With Boltzmann equation in PBEsol, we obtain for Mg3NiO4 (No. 221) (temperature: 300, grain: 20) a phonon ⟨Γ/ω⟩ at room temperature (PBEsol, BTE) of 0.80 % and a κC/(κP + κC) at room temperature (PBEsol phonon BTE) of 1.45 %. Calculations on HgTe (F-43m) (temperature: 300) with Boltzmann equation in PBEsol yield a phonon ⟨Γ/ω⟩ at room temperature (PBEsol, BTE) of 3.89 % and a κC/(κP + κC) at room temperature (PBEsol phonon BTE) of 3.37 %. With Boltzmann equation in PBEsol, we obtain for KCu2TaSe4 (Ama2) (temperature: 300) a phonon ⟨Γ/ω⟩ at room temperature (PBEsol, BTE) of 15.46 %. Calculations on pyrochlore Y2Hf2O7 (Fd-3m) (temperature: 300) with Boltzmann equation in PBEsol yield a phonon ⟨Γ/ω⟩ at room temperature (PBEsol, BTE) of 21.55 %.